| Formula | Space group | Case | Theory | Result |
|---|---|---|---|---|
| cubic NbPd7 | Fm-3m | at a pressure of 3 GPa | r2SCAN | density of states within about 0.2 eV of the Fermi level 0.748 states/eV per atom; shear modulus (Hill average) 79.83 GPa; Young's modulus (Hill average) 213.4 GPa; elastic constant C11 282.4 GPa; elastic constant C12 185.5 GPa; elastic constant C44 111.5 GPa |
| orthorhombic CaYIr2Ga | Imm2 | - | LDA | density of states within about 0.2 eV of the Fermi level 0.543 states/eV per atom |